diffusion of the Si vacancy along the coincidence interface of Si-terminated CoSi2(111) with Ru(0001), 7:13 coincidence cell, rotation angle 5.2°, Ru strained by 2% and 2% by DFT (PBEsol) (remark: the same calculation in r2SCAN missed its lab check; an idealized interface) -> migration barrier in the easiest direction minus the bulk's, plus the segregation energy -0.91 eV
diffusion of the pair of substitutional Zn and a vacancy on Si sites along the coincidence interface of tetragonal MoSi2(110) with Ti-terminated TiN(111), matched at 4:9 surface cells, rotated by 0.1°, TiN strained by 0.9% and 0.6% by RPBE (remark: the same calculation in r2SCAN missed its lab check; an idealized interface; may be too low, as the bulk's cell is small) -> migration barrier in the easiest direction minus the bulk's, plus the segregation energy -0.29 eV